Si_2O≡Si dangling bond near the Si(001)/HfSiO4 interface (0.6 Å into the Si from interface 2, the lower (001) face of Si against HfSiO4, total charge +1, reaction: Si-H + H on an anion → bare Si + H2) was studied in r2SCAN (remark: one path at one site in one model; the reactants have a lower arrangement; only H's modes are counted; the same calculation in HSE06 missed its lab check), where its zero-point energy contribution to the forward reaction barrier for hydrogen (¹H) equals -0.135 eV, its zero-point vibrational energy (ZPVE) correction to the forward barrier height, deuterium case equals -0.096 eV, its ΔZPE of the reverse barrier with hydrogen equals 0.006 eV, its zero-point energy correction to the reverse barrier for deuterium equals 0.004 eV, its ZPE correction to ΔE_rxn with ordinary hydrogen (protium) equals -0.141 eV and its zero-point energy contribution to ΔE of reaction, with deuterium equals -0.100 eV.
Within HSE06-D3(BJ), the band of the O-H stretch of weakly hydrogen-bonded OH bonded to Si (4 modes per cell) on (101)-oriented alpha-cristobalite SiO2 with 4.9 Q3 Si-OH surface sites per nm² (1.6 nm² supercell) is found to have an avg. bond length (stretching bonds) of 0.964 Å.
Hf0.5Zr0.5O2 in the tetragonal P42/nmc structure with Ba replacing 9.38% of the cations, charge-balanced by vacancies on 4.69% of the O sites (zero stress, one Zr15Hf14Ba3O61 special quasirandom structure (SQS)) was studied in PBEsol (remark: not checked against measurements; the tetragonal cell is distorted, and is tetragonal only on average), where its ε_∞ (mean) equals 5.24.
the elementary step Al(CH3)3I* + * → Al(CH3)2I* + CH3* on Al-terminated Al3Ta(110) was studied in r2SCAN+rVV10//rev-vdW-DF2 (remark: this method puts whole depositions too far uphill), where its reaction energy for separately adsorbed reactants and products equals -0.68 eV.
Within r2SCAN, substitutional C on the Si site with added H near the SiO2/4H-SiC{0001} interface (depth 0.8 Å in the 4H-SiC, SiO2 on Si-face (0001), interface 1) (remark: one site in one model; the passivant doesn't stay bonded at the defect; not checked against measurements) is found to have a binding energy (positive if bound) relative to interstitial H 7.0 Å into the 4H-SiC (Fermi level at mid-gap of 4H-SiC) of 2.66 eV.
the reaction 2 Co(acac)2(g) + 9 AlH3(N(CH3)3)(g) → Co2Al9(s) + 5 N(CH3)3(g) + 4 CH3CHCH2(g) + 4 C2H4(g) + 4 HCN(g) + 8 CO(g) + 47/2 H2(g) (acac: acetylacetonate) was studied in rev-vdW-DF2 (remark: this method missed its lab check, putting depositions too far uphill), where its ΔE_el for the reaction equals 18.82 eV, its Δ_rG at 200 °C, p_i = 1 bar for every gas equals -9.92 eV, its Δ_rG at 300 °C, p_i = 1 bar for every gas equals -15.09 eV and its Δ_rG at 400 °C, p_i = 1 bar for every gas equals -20.28 eV.
an isolated system of one neutral helium atom and one neutral molybdenum atom (lowest-lying state found, rV(r)/(Z_1Z_2) in atomic units) was studied in scalar-relativistic r2SCAN (remark: not checked against measurements), where its screening function φ(0.7 Å) equals 0.0428, its screening function φ(0.8 Å) equals 0.0310, its screening function φ(0.9 Å) equals 0.0227, its screening function φ(1 Å) equals 0.0165, its screening function φ(1.1 Å) equals 0.0120 and its screening function φ(1.2 Å) equals 0.00885.
the elementary step NHNH* + * → NHN* + H* on W(110) was studied in optB88-vdW//rev-vdW-DF2 (remark: not checked against measurements), where its reaction energy for separately adsorbed reactants and products equals -0.45 eV.
A C atom (bonded to 3 H and N; one of 6 alike) of intact adsorbed SiH(NMe2)3 on bare Si(100) slab with p(2×2) dimer buckling (adsorption density 0.85 nm⁻²) was studied in PBEsol ΔSCF on r2SCAN+rVV10 geometries (remark: not checked against measurements; at best metastable, as a reacted form is lower), where its shift in carbon 1s binding energy from that of carbon bonded to 3 H and N in tris(dimethylamino)silane vapour equals 1.38 eV.
the gas-phase dissociative ionization e⁻ + Pd(allyl)H → Pd(allyl)⁺ + H + 2 e⁻ was studied in ωB97M-V//ωB97X-D3(BJ) (remark: not checked against measurements), where its 0 K thermochemical threshold energy equals 9.00 eV.
Within RPBE//r2SCAN+rVV10, the (010) surface of NiSi (indexed in Pnma with b as the shortest axis), initially clean, following adsorption of 3.5 hydrogen atoms per nm² (surface unit cell of 1.13 nm²) (remark: the starting surface has a lower form) is found to have a work function (WF) of 4.69 eV and a work function change relative to the unmodified surface of 0.14 eV.
an isolated pair of neutral H and Mg atoms (lowest electronic state found, the interaction energy over the bare nuclei's repulsion) was studied in scalar-relativistic r2SCAN (remark: not checked against measurements), where its screening function φ(1.2 Å) equals 0.00570, its screening function φ(1.3 Å) equals -0.00175 and its screening function φ(1.4 Å) equals -0.00736.
CCC(a) → C2(a) + C(a) on the molybdenum (321) surface was studied in rev-vdW-DF2 (remark: this method missed its lab check), where its transition-state energy relative to the adsorbed reactant equals 0.45 eV.
a vacuum-separated ZrO2 (100) slab containing 8 cation planes and constructed from the tetragonal structure (space group P42/nmc) (indexed in a 3.6 × 3.6 × 5.2 Å basis, double-sided H2O adsorption, 1 per side per 37 Å² cell) was studied in r2SCAN+rVV10 (remark: not checked against measurements; it may have no barrier to the lower form; sensitive to the arrangement of H; only metastable; the k-mesh can miss a band edge), where its ionization energy averaged over both surfaces equals 6.63 eV, its χ (mean of both faces) equals 2.17 eV and its calculated E_g (counting any surface states) equals 4.47 eV.
Within RPBE//rev-vdW-DF2, cyclo[CH2CH2CH2CH2CH2]_ads → cyclo[CH2CH2CH2CH2CH]_ads + H_ads at the Al/Rh-terminated RhAl(110) surface is found to have a transition-state energy relative to the gas-phase reactant of 1.31 eV.
aqueous [AuCl(OH)(H2O)2]⁺ (square planar, singlet) was studied in B3LYP-D4/C-PCM with 12 explicit outer waters, where its mean Au–Cl bond distance equals 2.287 Å, its mean Au–O(hydroxido) bond length equals 1.967 Å, its average Au–OH₂ bond length equals 2.042 Å, its number of H-bonds donated to outer-shell waters equals 5 and its count of accepted hydrogen bonds from outer-sphere water equals 2.
Within ωB97M-V//ωB97X-D3(BJ), gaseous Ta(NtBu)F3 (name: (tert-butylimido)trifluorotantalum) is found to have an energy change on structural relaxation of the cation after vertical ionization of -0.57 eV.
An O atom (bonded to 1 In and 2 Ga; 3.10 Å from the defect) at interstitial H (charge +1; as a hydroxyl; nearest metals Ga at 2.4 Å, In at 2.5 Å, Ga at 2.6 Å, In at 2.7 Å and Ga at 2.8 Å) in indium gallium oxide (amorphous, 1 In per 2 Ga) was studied in r2SCAN (remark: such values missed their lab check; a learned potential made the glass), where its ¹⁷O QCC (C_Q) equals 5.23 MHz and its EFG asymmetry parameter η equals 0.56.
Within HISS, F on O's site in amorphous In-Ga-Zn oxide (In:Ga:Zn = 2:1:1) (at an O site originally bonded to Zn at 1.94 Å, In at 2.12 Å, In at 2.14 Å, In at 2.19 Å) (remark: a learned potential made the glass; not checked against measurements; one site in one model) is found to have an energy of reaction of ½F2 with the oxygen vacancy of charge 0 to give a filled site of charge +1 (Fermi level at the bottom of the conduction band, negative if energetically favourable) of -4.34 eV and an energy of reaction of ½F2 with the oxygen vacancy of charge +2 to give a filled site of charge +1 (Fermi level at the bottom of the conduction band, negative if energetically favourable) of -5.30 eV.
Si–H bond cleavage in the silicon cluster model SiH(SiH3)2-H by OH⁻ in aqueous solution (no further explicit waters, etchant at 1 mol/L, associative path) was studied in r2SCAN-D4/SMD//B3LYP-D4 (remark: this method missed its lab check; with so few waters the separated reactants lie too high, so the etchant seems too reactive), where its Gibbs free energy of the reactant complex relative to the separated reactants at 25 °C equals 16.6 kJ/mol, its Gibbs energy of activation Δ‡G for TS1 measured from the isolated reactants (formation of the Si-O bond, 25 °C) equals 24.7 kJ/mol, its ΔG(separated reactants → intermediate adduct) at 25 °C equals -21.7 kJ/mol, its ΔG(TS2, Si–H cleavage + H transfer) vs. separated reactants at 25 °C equals 16.1 kJ/mol and its Gibbs free energy of the product complex relative to the separated reactants at 25 °C equals -85.4 kJ/mol.
Within HISS, the point defect Co_Hf in hafnium zirconate (Pc) (net spin moment: 5 μB for charge 0, 4 μB for charge -1) (remark: the same atoms are lower as another defect; such values missed their lab check) is found to have a vertical PL energy, conduction band electron captured by the defect at q = 0 of 3.57 eV and a vertical electron photoionization energy of the defect in charge state -1 of 6.29 eV.
the 180-degree domain wall lying in (100) in ferroelectric Pca21 HfO2 (tetragonal mode not reversed, polar layers shifted ½ cell, strain ⊥ P: -1.5% along a, 0% along b) was studied in HSE06 on r2SCAN+rVV10 geometries (remark: not checked against measurements), where its domain wall formation energy (DWE) equals 448.7 mJ/m² and its wall-migration barrier for the entire wall advancing one step, each O staying in its own cation tetrahedron equals 5.4 mJ/m².
Within PBEsol, Pd3Ga7 (Im-3m) (crystal structure from r2SCAN) is found to have a ρ₀λ product (constant mean free path approximation) of 17.3 ×10⁻¹⁶ Ω m².
Within PBEsol, a single Mo adatom on Ru(0001) with 0.25 ML Ge substituted into the top layer (remark: the added element's arrangement is assumed) is found to have a nearest-neighbour distance to Ru at the preferred adsorption site of 2.31 Å, an adatom height at the lowest-energy site, relative to the outermost atom of the clean surface of 1.52 Å, a Bader charge in the most favourable adsorption site of 0.46 e and a magnitude of the Hirshfeld atomic spin population N↑ − N↓ of the adatom at the minimum-energy site of 0.00 μB.
Within ωB97M-V//ωB97X-D3(BJ), gaseous PMe2(OSiMe3) (name: dimethyl(trimethylsiloxy)phosphine) is found to have a phosphorus 3p content of the orbital vacated by vertical electron removal of 52 %, an oxygen 2p content of the orbital vacated by vertical electron removal of 15 %, a phosphorus 3s content of the orbital vacated by vertical electron removal of 13 %, a carbon 2p content of the orbital vacated by vertical electron removal of 9 %, a hydrogen 1s content of the orbital vacated by vertical electron removal of 7 % and a root-mean-square radius of the orbital emptied on vertical ionisation of 1.7 Å.
the reactant complex of the gas-phase protolysis Si(CH3)3(N(CH3)2) + HCOOH → Si(CH3)3(OCHO) + HN(CH3)2 (singlet state) was studied in ωB97X-D3(BJ), where its Si–N distance (bond broken in the reaction) equals 1.77 Å, its Mayer bond order (MBO) of the Si–N bond cleaved during the reaction equals 0.94, its H–O distance (bond broken in the reaction) equals 1.03 Å, its Mayer bond order (MBO) of the H–O bond cleaved during the reaction equals 0.85, its Si-O internuclear distance for the bond formed in going from reactants to products equals 3.55 Å and its Si–O Mayer BO (bond made in the reaction) equals 0.00.
Within rev-vdW-DF2//r2SCAN+rVV10, the reaction [C5H7O2]* + Ru(EtCp)2 → EtCp* + [C5H7O2]Ru(EtCp)* (Ru(EtCp)2 = bis(ethylcyclopentadienyl)ruthenium) at a full inhibitor layer of acetylacetone (enol) (bound by Hacac + OH* → C5H7O2* + H2O; 3.1 per nm²) on amorphous Ta2O5 with 4.7 OH per nm² (1.27 nm² cell) (remark: not checked against measurements; a higher saddle may lie on the way; crowded by its periodic images; from a constrained structure, not a true saddle; one patch of a glass that a learned potential made; the constraint may raise the top; the slab has a lower form) is found to have an activation barrier relative to the adsorbed state of 4.41 eV.
Within LC-ωPBE-D3(BJ)/SMD//B3LYP-D4, the aqueous cleavage of the Zr-O bond of Zr(OH)3-OSi(OH)3 (a cluster model of a silicate of Zr) by acid hydrolysis with H3O⁺ (hydrolysis in 1 M etchant with 3 extra explicit solvent waters) (remark: this method missed its lab check; the metal has fewer neighbors than in many solids, so may react far more easily than its film; the metal may hold too few waters; ωB97M-V's barriers on metals are below measured ones; forms with a further bridge, which can be much lower, were left out) is found to have a largest free energy barrier at 25 °C measured from the reactants or any preceding minimum of 59.8 kJ/mol and a log10(k_Eyring/s⁻¹) per bond at 25 °C with 1 mol/L etchant of 2.3.
polar orthorhombic (Pca21) HfO2 with In on 18.8% of the cation sites and compensating vacancies on 4.69% of the O sites (stress-free, one quasi-random Hf26In6O61 cell) was studied in LDA (remark: not checked against measurements), where its a equals 5.150 Å, its unit-cell parameter b equals 5.019 Å and its c equals 5.047 Å.
The point defect Bi_Si in beta-trisilicon tetranitride (charge +1, atom: N with 2 Si at 1.72 Å and 1 Bi at 2.02 Å, 2.0 Å from the defect) was studied in r2SCAN ΔSCF (remark: such values missed their lab check; less sure, as charge may have moved towards the hole), where its N 1s core-level shift relative to the same site in the perfect crystal equals 0.58 eV, its N 1s core-level shift with respect to the site-averaged pristine bulk value equals 0.68 eV and its final-state contribution to the N 1s core-level shift relative to the same site in the perfect crystal equals -0.63 eV.
Within r2SCAN, interstitial Ru in TiN (Fm-3m) is found to have a Ru Bader charge of 0.16 e, a μ(Ru) of 0.0 μB, a V_rel of 23.9 Å^3, a d_min(Ru-N) of 1.96 Å and a d_min(Ru-Ti) of 2.05 Å.
Within HSE06 on r2SCAN geometries, 1.56 at.% In-substituted Si (Fd-3m, impurity density 7.7×10²⁰ cm⁻³) (regularly spaced neutral dopants, constrained to the pristine r2SCAN cell, no SO coupling) (remark: this method missed its lab check) is found to have a calculated doping-induced band gap change between the host-like band edges of -0.176 eV.